Calculated properties

| Formula | System | Functional | Quadrupole coupling eQVzz/h of ²⁷Al [MHz] | Net spin on the atom (in its Voronoi cell) [electrons] |
|---|---|---|---|---|
| AlN | Ta incorporated on the Al sublattice, charge 0, spin 1, about C3v symmetry, nucleus: Al with 4 N at 1.86 to 1.90 Å, 3.19 Å from the atom with the most spin, mean of 6 alike | r2SCAN on HSE06 geometries | -1.84 | 0.014 |